Calculated properties

amorphous W$_{62}$Ni$_{14}$Nb$_{13}$Mo$_{11}$ (at.%) / r²SCAN (remark: a learned potential made the glass; some cells are partly ordered) / harmonic specific heat at 500 K: 0.169 J/(g K) / harmonic specific heat at 600 K: 0.170 J/(g K)
amorphous Al48Ge40Zr12 oxide / r²SCAN+rVV10 (remark: a learned potential made the glass) / harmonic specific heat at 500 K: 0.722 J/(g K) / harmonic specific heat at 600 K: 0.756 J/(g K)
amorphous Ti50La26Si24 oxide / r²SCAN+rVV10 (remark: a learned potential made the glass) / harmonic specific heat at 100 K: 0.213 J/(g K) / harmonic specific heat at 150 K: 0.325 J/(g K) / harmonic specific heat at 200 K: 0.412 J/(g K) / harmonic specific heat at 250 K: 0.479 J/(g K) / harmonic specific heat at room temperature: 0.531 J/(g K) / harmonic specific heat at 400 K: 0.600 J/(g K)
amorphous Hf$_{0.54}$Mg$_{0.38}$Sr$_{0.08}$O$_{1.41}$N$_{0.09}$ / r²SCAN+rVV10 (remark: a learned potential made the glass) / harmonic specific heat at 100 K: 0.141 J/(g K) / harmonic specific heat at 150 K: 0.215 J/(g K) / harmonic specific heat at 200 K: 0.273 J/(g K) / harmonic specific heat at 250 K: 0.316 J/(g K) / harmonic specific heat at room temperature: 0.348 J/(g K) / harmonic specific heat at 400 K: 0.387 J/(g K)
amorphous SnO$_2$-ZnO-In$_2$O$_3$ (molar ratio 80:14.7:5.3) / r²SCAN+rVV10 (remark: a learned potential made the glass) / harmonic specific heat at 100 K: 0.161 J/(g K) / harmonic specific heat at 150 K: 0.240 J/(g K) / harmonic specific heat at 200 K: 0.302 J/(g K) / harmonic specific heat at 250 K: 0.348 J/(g K) / harmonic specific heat at room temperature: 0.381 J/(g K) / harmonic specific heat at 400 K: 0.424 J/(g K)
amorphous ZrO$_2$–Al$_2$O$_3$–SiO$_2$–HfO$_2$ (70.8 mol% ZrO$_2$, 12.4 mol% Al$_2$O$_3$, 9 mol% SiO$_2$, 7.9 mol% HfO$_2$) / r²SCAN+rVV10 (remark: a learned potential made the glass) / harmonic specific heat at 500 K: 0.583 J/(g K) / harmonic specific heat at 600 K: 0.606 J/(g K)
amorphous B$_{35}$C$_{56}$H$_9$ (2.450 g/cc) / r²SCAN+rVV10 (remark: a learned potential made the glass) / harmonic specific heat at 500 K: 1.50 J/(g K) / harmonic specific heat at 600 K: 1.68 J/(g K)
amorphous Fe$_{39}$Co$_{28}$B$_{33}$ (at.%) / r²SCAN (remark: a learned potential made the glass) / harmonic specific heat at 500 K: 0.545 J/(g K) / harmonic specific heat at 600 K: 0.558 J/(g K)
amorphous Si72H22N6 at 1.981 g/cm³ / r²SCAN+rVV10 (remark: a learned potential made the glass) / harmonic specific heat at 500 K: 0.969 J/(g K) / harmonic specific heat at 600 K: 1.01 J/(g K)
amorphous Co77Ta16B7 / r²SCAN (remark: a learned potential made the glass) / harmonic specific heat at 500 K: 0.320 J/(g K) / harmonic specific heat at 600 K: 0.324 J/(g K)
amorphous Co$_{59}$Zr$_{20}$Fe$_{15}$B$_6$ (at.%) / r²SCAN (remark: a learned potential made the glass) / harmonic specific heat at 500 K: 0.389 J/(g K) / harmonic specific heat at 600 K: 0.393 J/(g K)
amorphous SnO$_2$-In$_2$O$_3$ (molar ratio 73.4:26.6) / r²SCAN+rVV10 (remark: a learned potential made the glass) / harmonic specific heat at 100 K: 0.159 J/(g K) / harmonic specific heat at 150 K: 0.234 J/(g K) / harmonic specific heat at 200 K: 0.292 J/(g K) / harmonic specific heat at 250 K: 0.335 J/(g K) / harmonic specific heat at room temperature: 0.367 J/(g K) / harmonic specific heat at 400 K: 0.407 J/(g K)